{"compound": "NbMoSi2", "space_group": "Imm2, orthorhombic", "method": "PET-OMat-S (machine-learned potential)", "formation enthalpy [eV/atom]": -0.25}
{"compound": "SnPtS3Se", "space_group": "C2/m, monoclinic", "method": "DFT (PBEsol)", "formation enthalpy [eV/atom]": -0.44}